| Crystal | Case | Theory | Remark | Result |
|---|---|---|---|---|
| α-cristobalite SiO2(101) surface with 4.9 single silanol groups per nm² | band of the Si-O stretch of OH bonded to Si (mixed with the motion of the slab's own bonds; bend of OH bonded to Si; 2 modes per cell) at the reacting site after the step O-H* + SiH2I2 → O-SiH2I* + HI, 1.6 nm² cell | PBEsol | the product may have lower forms | avg. bond length (stretching bonds) 1.635 angstrom |
| rutile TiO2 with 1 Ca for Ti and 1 O vacancy in 8 formula units | lowest arrangement found, stress-free, space group Cm, the ideal rutile cell's axes a ≤ b | LDA | the same calculation in PBEsol on the r2SCAN+rVV10 structure missed its lab check | a-axis high-frequency permittivity ε∞ 5.76; high-frequency relative permittivity ε∞ in the b direction 5.76; ε^∞_cc 6.37 |
| DB_Si (Ge2Si back-bond configuration) near the Si0.75Ge0.25(001)/SiO2/HfO2 interface (Si0.75Ge0.25 at the in-plane lattice constant of Si) | 0.6 Å into the Si0.75Ge0.25 from interface 4, the lower (001) face of Si0.75Ge0.25 against SiO2, total charge 0, reaction: Si• + H2 → Si-H + H | LC-ωPBE | one path at one site in one model; the released atom ends up bonded, not free; an end point may not be fully relaxed; more than one step, with one saddle converged; the path dips below its end; the same calculation in HSE06 missed its lab check | reverse activation energy 0.31 eV |
| underdense amorphous InGaZnO4 of density 4.75 g/cm³ | O atom (bonded to 2 Ga and 2 Zn at 1.88 to 2.35 Å), defect-free, quenched sample 8 | r2SCAN with semicore states | such values missed their lab check; a learned potential made the glass; the sign means little, as η is near 1 | ¹⁷O quadrupolar coupling constant C_Q 3.51 MHz |
| RhH(CO)3 adsorbed on the Rh (111) facet | - | rev-vdW-DF2 | - | Rh-H bond length of the adsorbed species 1.67 angstrom |
| AlN with 25% cation-site Cr doping in the layered-hexagonal (h-BN-type) phase, layers held planar | stress-free, one quasi-random Al36Cr12N48 cell | r2SCAN+rVV10 | not checked against measurements; an electronic state is unsure | a-axis lattice constant 3.339 angstrom; unit-cell edge c 4.121 angstrom |
| dissociation of gaseous Ru(CO)4(N2) into Ru(CO)3(N2) and CO | - | B2GP-PLYP-D3(BJ)//ωB97X-D3(BJ) | not checked against measurements | dissociation energy at 0 K 1.21 eV |
| aqueous oxidation of the Si-P bond of SiH2(OH)-PH2 (a cluster model of phosphorus-doped silicon) by peracetic acid | 3 further explicit waters, etchant at 1 mol/L, multistep oxidation | PBE0-D3(BJ)/SMD//B3LYP-D4 | this method missed its lab check; the change with temperature is unreliable; B3LYP-D4 and ωB97M-V disagree, so the saddle may be misplaced | log10(k_Eyring/s⁻¹) per bond at 80 °C with 1 mol/L etchant 0.5 |
| surface reaction SiI3N(C(CH3)(NCH(CH3)2))(CH(CH3)2)(ads) → iPr-amd(ads) + SiI3(ads) on NiSi2(111) with Si termination | iPr-amd: N,N'-diisopropylacetamidinate | rev-vdW-DF2 | - | N-Si separation at the saddle point for the dissociating bond 3.02 angstrom; TS imaginary mode frequency with a frozen slab (absolute value) 51 cm-1; net adsorbate charge at the transition state from Bader analysis -0.88 e; ZPE correction to the forward barrier -0.05 eV |
| aqueous half-reaction [CuF2(H2O)4] + e⁻ ⇌ [CuF2]⁻ + 4 H2O | - | ωB97M-V/C-PCM//B3LYP-D4 with no outer waters and a literature proton hydration energy | the same calculation in ωB97M-V/SMD missed its lab check | standard redox potential (vs. SHE) 0.35 V |
| electron-attachment-induced CO loss from gas-phase Mo(CO)(NH3) giving Mo(NH3)⁻ | - | PBE0-D3(BJ)//ωB97X-D3(BJ) | not checked against measurements | thermochemical threshold at 0 K 1.22 eV |
| CH3N adsorbate on the Ni/Si-terminated NiSi(111) facet | - | rev-vdW-DF2 | this method missed its lab check | formation energy w.r.t. CH4(g) + NH3(g) + H2(g) 0.11 eV |